When C12H8CdI2N2 in C2/c is calculated with r2SCAN+rVV10, the distance to the next valence band is 0.04 eV.
We ran r²SCAN on ordered Mg0.5Zn0.5TeO3 in C2/c and found that its distance to the next valence band is 0.07 eV.
When Sr2GaNbO6 in Fm-3m is calculated with r²SCAN, the distance to the next valence band is 0.00 eV.
We ran r²SCAN on thorium(IV) phosphide in I-43d and found that its distance to the next valence band is 0.00 eV.
When Tl4S3 in P21/c is calculated with r2SCAN+rVV10, the distance to the next valence band is 0.04 eV.
When C8H16CdCl4N6 in P-1 is calculated with r2SCAN+rVV10, the distance to the next valence band is 0.00 eV.
We ran r2SCAN+rVV10 on Rb2CuRhBr6 in P-3m1 and found that its distance to the next valence band is 0.00 eV.
When FrYCdS3 in Cmcm is calculated with r2SCAN+rVV10, the distance to the next valence band is 0.00 eV.